Computed values

We ran PW91 on Na2Sb2TeSe3 (Pm, no. 6) (remark: doubtful: it includes the strain energy of another functional's geometry) and found that its mixing energy relative to NaSbTe2 and NaSbSe2 in the R-3m structure is 9.744 meV atom⁻¹.